Calculated properties

## GaPtS in P21
hybrid DFT (HSE06) results
calculated minimum vertical band gap: 0.701 eV

## Mn2SbTi in Fm-3m
DFT (r2SCAN) results
remark: doubtful
bulk modulus: 100 GPa

## SeS2 in P1, Ga substituting for Se (site 1 of 2), 1 in 12
r2SCAN0 results
remark: doubtful
calculated maximum gap around the Fermi energy: 1.991 eV
calculated ε(lowest unoccupied) − ε(highest occupied): 1.991 eV

## PtSrZn in P4/nmm
hybrid DFT (HSE06) results
electronic density of states near the Fermi level (within about 0.2 eV): 0.262 states/eV per atom

## CaIrO3-type GeMnO3, neutral Ge(Mn), 30-atom supercell
DFT-PBEsol results
remark: not the ground state
cell spin magnetic moment: 25 Bohr magnetons
largest local spin magnetic moment μ_spin: 4.453 Bohr magnetons

## Hf2TaS4Te2 in P3m1, Nb substituting for Ta, 1 in 4
rVV10 results
electronic density of states near the Fermi level (within about 0.4 eV): 0.391 states/eV per atom

## Ag4Al5 in P-1
HSE12 results
electronic density of states near the Fermi level (within about 0.2 eV): 0.243 states/eV per atom

## Fe4WZn in F-43m, Au(Fe), 1/16 substitution
DFT (r2SCAN) results
substitution energy: 1.34 eV

## Cs2Rh2NiS4 in Fmmm
DFT (r2SCAN) results
remark: doubtful
enthalpy of formation: -0.87 eV/atom

## Y3ZnGa2 in P4/mmm
DFT (r2SCAN) results
lattice parameter a: 3.545 Å
c lattice constant: 10.81 Å
calculated density: 5.762 g/cm3
average nearest-neighbor distance: 3.079 Å
shortest nearest-neighbor distance: 3.071 Å

## MgCoB in P4/nmm, neutral Co vacancy, 24-atom cell, from the pure elements
DFT (r2SCAN) results
formation energy: 2.53 eV

## ordered MgSe0.5Te0.5(11-20) surface in P3m1, 13.2 Å thick
mTASK results
conduction band minimum below the vacuum level: 1.17 eV